compound, symmetry, case, theory, remark, result
"NH2- and H-passivated Si(100)-2×1 (one of each per dimer, NH2 lining one side of the row and H the other)", -, "surface N atom (bonded to 2 H and Si, and to Si of the adsorbate; donating an H bond to N; 0.1 Å below the adsorbate-free surface's top heavy atom) beside intact adsorbed SiHCl3, coverage 0.85 per nm²", HSE06 ΔSCF on r2SCAN+rVV10 geometries, "its lab check passed, but had no case like this", "core-level N 1s binding energy (from the vacuum level of the adsorbate-free surface, calibrated to one measured line) 403.37 eV"
otherwise H-saturated 4H-SiC(0001), -, "reaction SiCl2(g) + CH3* → CH2(SiHCl2)* (insertion in a surface bond) at a surface Si atom, a neighbouring Si bears H, 0.98 nm² cell", RPBE//r2SCAN+rVV10, not checked against measurements, activation barrier (from the adsorbed state) 1.99 eV; transition-state energy (relative to the separated reactants) 2.15 eV; reverse barrier 2.92 eV; overall barrier (largest rise from any state to a later one) 2.15 eV
H-covered Si(001)-2×1, -, "reaction Si3H8(g) + H* → Si2H5* + SiH4(g) (exchange with a surface group; the molecule's Si atom gives one of its own H atoms to the leaving group, and takes the surface's) at a surface Ge atom next to Si, 2.36 nm² cell", transition-state theory on HSE06-D3(BJ)//r2SCAN+rVV10, not checked against measurements, "log10 of the rate of crossing the barrier in s⁻¹ (from the gas at 1 Torr, per free site, 400 °C) -7.8; log10 of the rate of crossing the barrier in s⁻¹ (from the gas at 1 Torr, per free site, 600 °C) -5.6; log10 of the rate of crossing the barrier in s⁻¹ (from the gas at 1 Torr, per free site, 800 °C) -4.2; log10 of the rate of crossing the barrier in s⁻¹ (from the gas at 1 Torr, per free site, 1000 °C) -3.2; log10 of the rate constant of crossing the barrier in s⁻¹ (from the adsorbed state, 400 °C) -0.4; log10 of the rate constant of crossing the barrier in s⁻¹ (from the adsorbed state, 600 °C) 2.7"
reaction ZrCp2* + H* → Zr(Cp)* + CpH* on Si-terminated ZrSi2(021) (axes c < a < b), -, -, r2SCAN+rVV10//rev-vdW-DF2, this method puts whole depositions too far uphill, reaction energy (each species adsorbed separately) -0.20 eV
amorphous InGaZnO4, -, "O atom (bonded to 2 Ga and 1 Zn; 2.94 Å from the defect) at an O vacancy holding one H (charge +1; as H on metal; the missing O was bonded to 1 In and 3 Ga; nearest metals Ga at 2.0 Å, Ga at 2.3 Å, Ga at 2.4 Å, In at 2.5 Å and Ga at 3.7 Å)", LAK on r2SCAN geometries, such values missed their lab check; a learned potential made the glass, quadrupole coupling C_Q of ¹⁷O 4.92 MHz
ion-pair production in the gas phase (e + TeH(CF3) → Te(CF3)⁺ + H⁻ + e), -, -, CCSD(T)//ωB97X-D3(BJ), not checked against measurements, thermochemical threshold energy at 0 K 11.24 eV
(0001) face of beta-Si3N4 bearing 6.0 NH2 and 6.0 NH species per square nanometre, -, "I atom (bonded to Ti; accepting an H bond from N; one of 4 alike) of intact adsorbed TiI4, coverage 0.67 per nm²", r2SCAN on r2SCAN+rVV10 geometries, a bond of the surface opens, "Bader charge of I (ground state) -0.52 e; Bader charge of I (with the core hole, counting its charge) 0.08 e; adsorbate's gain of Bader electrons with the core hole (which overstates the charge transfer) 0.18; range of the initial-state I 3d5/2 shifts over the like atoms (highest less lowest) 0.19 eV"
gas-phase reaction HfH3 → HfH2 + H, -, -, PBE0-D3(BJ), not checked against measurements, bond dissociation enthalpy at 298 K 307.1 kJ/mol; reaction entropy at 298 K and 1 bar 100 J/(mol K)
gas-phase abstraction MoH2Cp2 + NH2 → MoHCp2 + NH3, -, -, transition-state theory with Eckart tunneling on r2SCAN-D4//ωB97X-D3(BJ), "not checked against measurements; overstated, as the saddle lies below the reactants", "log10 of the rate constant in cm³ molecule⁻¹ s⁻¹ (100 °C, high-pressure limit) -10.8; log10 of the rate constant in cm³ molecule⁻¹ s⁻¹ (200 °C, high-pressure limit) -11.1; log10 of the rate constant in cm³ molecule⁻¹ s⁻¹ (300 °C, high-pressure limit) -11.3; log10 of the rate constant in cm³ molecule⁻¹ s⁻¹ (400 °C, high-pressure limit) -11.4"
"polar orthorhombic (Pca21) HfO2 with La on 3.12% of the cation sites, Sc on 3.12% of the cation sites and compensating vacancies on 1.56% of the O sites", -, "stress-free, one quasi-random Hf30LaScO63 cell, single domain, axis 1 the long one and 3 along the polarization as counted from fluorite", r2SCAN meta-GGA, not checked against measurements, "piezoelectric constant d33 -1.7 pm/V; piezoelectric constant d31 -3.3 pm/V; piezoelectric constant d32 -2.4 pm/V; piezoelectric constant d15 -3.5 pm/V; piezoelectric constant d24 5.9 pm/V; piezoelectric constant d33,f of a clamped film (along c) -3.37 pm/V"
cubic Al3Sc (scandium trialuminide), Pm-3m, P_i center, RPBE + defect scattering theory, not checked against measurements; a host atom left its site as it relaxed, residual resistivity in the dilute limit 17.1 μΩ cm per at.%
C, Fd-3m, "in compression along [100], other stresses relaxed", r2SCAN meta-GGA, -, volume change (at 0.8% compressive strain) -0.6 %; volume change (at 2% compressive strain) -1.6 %; volume change (at 4% compressive strain) -3.0 %; volume change (at 6% compressive strain) -4.5 %; volume change (at 8% compressive strain) -5.8 %; volume change (at 10% compressive strain) -7.0 %
"W native oxide, modeled as a-WO3 with 4.1 OH/nm²", -, "butanal adsorbed, 1.46 nm² cell, gas at 10 Pa", transition-state theory on ωB97M-V//r2SCAN+rVV10, not checked against measurements; one patch of a glass that a learned potential made, "log10 of the equilibrium fractional coverage by the intact molecule, ignoring reactions (250 °C) -3.9"
reactant complex of the gas-phase reaction Hf(CH3O)3Cp + HOSiH2OSiH2OH → Hf(OSiH2OSiH2OH)(CH3O)3 + CpH, -, singlet; path: direct proton transfer from the second OH; second reactant: a molecular model of a pair of neighbouring silanols; surface modeled: silica, ωB97X-D3(BJ), -, entropy at 298 K and 1 bar relative to the separated reactants -265.9 J/(mol K); Hf-O distance (additional bond between the two reactants) 2.31 Å; Hf-O Mayer bond order (additional bond between the two reactants) 0.38; O-Si distance (additional bond between the two reactants) 1.93 Å; O-Si Mayer bond order (additional bond between the two reactants) 0.54; total Hirshfeld charge on the first reactant's atoms 0.00 e
NiF2 adsorbate on Ni-terminated δ-Ni2Si(100) (lattice axes b < a < c), -, -, optB88-vdW//rev-vdW-DF2, "the same calculation in rev-vdW-DF2 missed its lab check on binding energies; a pose with a barely broken bond is lower; some starts fell apart, so it may be short-lived", harmonic free energy of adsorption at 10 Pa (200 °C) -1.60 eV; harmonic free energy of adsorption at 10 Pa (300 °C) -1.35 eV; harmonic free energy of adsorption at 10 Pa (400 °C) -1.09 eV
"a-SiBCN (8 at.% H, Si28B24N54C8H10 supercell)", -, "reaction Si-C + HF → Si-F + H-C of one molecule with one Si-C bond, at one 1.9 Å bond picked as typical, with the attacked Si bonded to 3 N and 1 C, and the leaving C to 2 B and 2 Si at angles of 99°, 107° and 119° to the bond", PBE0-D3(BJ) on r2SCAN+rVV10 geometries, the glass is a bond-switching model; this glass's gap and easiest reactions may be those of defects; the molecule splits at another bond first, theoretical gap of the cell at Γ (in the product) 4.18 eV
an extra In atom in hydrogenated amorphous silicon nitride (SiN:H) with 20% H, -, "charge 0, mean over cells' lowest sites", DD-PBE0 on r2SCAN geometries, not checked against measurements; the glass is a bond-switching model; the guest binds to a flaw of the glass in some cells, solution energy (against a free In atom) -0.20 eV
α-cristobalite SiO2(101) with 4.9 single silanols per nm², -, "N atom (in C12H33N4Ti; bonded to 2 C and Ti; N-C 1.45 to 1.46 Å, N-Ti 1.98 Å) of reacted Ti(NEtMe)4 (turned into C12H33N4Ti (with H from the slab, on O)), coverage 0.61 per nm²", r2SCAN ΔSCF on r2SCAN+rVV10 geometries, not checked against measurements; other products may be lower, core-level N 1s binding-energy shift (relative to N bonded to 2 C and Ti in gaseous Ti(NEtMe)4) -0.06 eV; initial-state part of the N 1s shift (relative to N bonded to 2 C and Ti in gaseous Ti(NEtMe)4) 0.54 eV; final-state (screening) part of the N 1s shift (relative to N bonded to 2 C and Ti in gaseous Ti(NEtMe)4) -0.60 eV
cubic Al (aluminium), Fm-3m, "Ti_Al–F_Al pair (with F off-center), 108-site supercell, 4.34 Å apart, on lattice sites 4.88 Å apart, sharing 1 host neighbour, F beside 3 Al", r2SCAN meta-GGA, "this method missed its lab check on indium's pairs in Cu and Ag; may include binding to the vacancy beside F; the interaction reaches far, so further shells and periodic images may matter; may not be converged with the k-mesh", binding energy (positive if they attract) 0.040 eV
decomposition of adsorbed CCC to adsorbed C2 and adsorbed atomic carbon on the Mo(321) surface, -, -, r2SCAN+rVV10//rev-vdW-DF2, the same calculation in rev-vdW-DF2 missed its lab check, activation barrier from the adsorbed reactant 0.46 eV
clean Ge(001)-2×1, -, "reaction SiCl2(g) → SiCl2* (addition to dangling bonds; the Si atom bridges the two sites) at the two atoms of one dimer (bare Ge and bare Ge), 2.56 nm² cell", RPBE//r2SCAN+rVV10, not checked against measurements; one of the step's bonds has already formed, adsorption energy before reaction (negative if bound) -0.56 eV
5-layer stack of BN in Ab Bc Ab Ba Ab stacking, -, "sites lettered from the bottom, anions in capitals", HSE06 on r2SCAN+rVV10 geometries, not checked against measurements, valence band maximum relative to the vacuum above (at 0.93 of the way from Γ to K) -6.622 eV; share of the valence band maximum on layer 1 from the bottom 1 %; share of the valence band maximum on layer 2 from the bottom 2 %; share of the valence band maximum on layer 3 from the bottom 22 %; share of the valence band maximum on layer 4 from the bottom 43 %; share of the valence band maximum on layer 5 from the bottom 32 %
gas-phase reaction SiH3(OtBu) → SiH3(OH) + Me2C=CH2, -, -, CCSD(T)//PBE0-D3(BJ), not checked against measurements, activation enthalpy at 298 K (one step) 241.3 kJ/mol
gas-phase reaction Hf(MeCp)(NMe2)3 → Hf(MeCp)H(NMe2)2 + MeN=CH2, -, -, transition-state theory on ωB97M(2)//PBE0-D3(BJ), not checked against measurements, log10 of the high-pressure rate constant in s⁻¹ (200 °C) -9.1; log10 of the high-pressure rate constant in s⁻¹ (300 °C) -5.3; log10 of the high-pressure rate constant in s⁻¹ (400 °C) -2.6